Within HSEsol, Hf5Ru4Zn (P4/mmm, no. 123) is found to have a calculated bandgap of 0.0 eV.
Within DFT (PBEsol), neutral In on the Al site in AlHfInZr (P4mm, no. 99) (32-atom cell, chemical potentials of the pure elements) is found to have a formation enthalpy of 0.4 eV.
Within DFT (r2SCAN), LiMg3Rh4Zn4 (Cm, no. 8) is found to have a ΔEf of -0.4 eV per atom.
An As atom occupying a Si lattice site in Al2CaSi2 (P63/mmc, no. 194) (sublattice concentration 1/12) was studied in DFT (LDA) (remark: doubtful: it includes the strain energy of another functional's geometry), where its ΔE_sub equals -1.0 eV.